second reaction intermediate (IM2) in the aqueous-phase Hf–O scission of the HfO2 model cluster Hf(OH)3-OHf(OH)3 by HF, 4 further explicit waters, etchant at 1 mol/L, a path on which the metal first binds the new group; at this point: with the bond whole and a new group other than water on the metal
functional: ωB97M-V/SMD//B3LYP-D4
Hf-O Wiberg bond order (bond to the leaving group): 0.21
intrinsic atomic orbital charge on the central Hf: 1.77 e
intrinsic atomic orbital charge on the leaving O: -0.68 e
Hf-F Wiberg bond order (new bond): 0.62